Computed values

Task: estimate the transition-state theory on rev-vdW-DF2//r2SCAN+rVV10 (no better than guessing on published processes) result for the initial uptake of tetrakis(dimethylamido)hafnium after the inhibitor (dimethylamino)trimethylsilane (100 Pa; a full layer wherever it stays) on disordered RuO2 layer on Ru(0001), with 3.8 OH per nm² (a model of ruthenium's native oxide) versus amorphous HfO2 with 6.7 OH per nm² (partial pressure of the precursor: 10 Pa) (remark: this method missed its lab check on sticking probabilities; first steps on ideal surfaces, not a film's selectivity; one patch of a glass that a learned potential made; the limits are for a further step that takes 1 s or no time; this approach missed its lab check on selectivity; uptake on HfO2 is rough; uptake on oxidised Ru is rough).
Answer: lower limit of log10 of the uptake rate on oxidised Ru over that on HfO2 (150 °C) -11.0, lower limit of log10 of the uptake rate on oxidised Ru over that on HfO2 (250 °C) -8.5, upper limit of log10 of the uptake rate on oxidised Ru over that on HfO2 (150 °C) 2.0 and upper limit of log10 of the uptake rate on oxidised Ru over that on HfO2 (250 °C) 1.9